one Cl atom replacing one O atom in a-InGaZnO4 cooled at a rate of 3 K ps⁻¹, mean over sites
functional: r²SCAN
remark: a learned potential made the glass; not checked against measurements; some of the neutral vacancies are shallow in r2SCAN, and may ionise in a larger cell
Fermi level, counted upwards from the conduction band minimum, at which the ion takes two electrons and parts into a neutral O vacancy and a distant ion (charge +1): 0.64 eV